{"compound": "cubic Laves phase Zn2Mg", "system": "hafnium-on-magnesium substitution (Hf_Mg), 1 in 8", "method": "PBEsol", "substitution energy [eV]": -0.30}